First-principles data

| compound | symmetry | theory | V/N [Å3/atom] |
|---|---|---|---|
| Ta₅Cu | Cmmm | EAM (force field) | 17.1 |
| Ti4TaCu3 | P4/mmm | DFT (r2SCAN) | 15.1 |